crystal; symmetry; method; remark; result
SrSb2HfO6; R3, No. 146; HISS; doubtful; "calculated lowest direct band-gap energy E_dir 5.271 eV; reciprocal of the direction-averaged inverse hole effective mass 2.582 m_e; modulus of rigidity (Hill average) 20.69 GPa; Hill-averaged Young's modulus 55.93 GPa; single-crystal elastic constant C11 125.6 GPa; single-crystal elastic constant C12 76.17 GPa"
ordered RbNaSe0.5Te0.5; P4mm, No. 99; MGGAC; -; calculated lowest direct band-gap energy E_dir 3.297 eV
CaZn3S2Se2; Amm2; DD-PBE0; -; calculated lowest direct band-gap energy E_dir 2.368 eV
NaBaAs; F-43m, No. 216; HSE; -; calculated lowest direct band-gap energy E_dir 2.179 eV